## Na$_6$Sr$_4$TaSbO$_{12}$ (F222, No. 22)
r2SCAN results
elastic shear modulus: 52 GPa
Young's modulus: 130 GPa

## ordered Mg$_{0.75}$Zn$_{0.25}$O (Pm-3m, No. 221)
r2SCAN+rVV10 results
elastic shear modulus: 121 GPa
Young's modulus: 296 GPa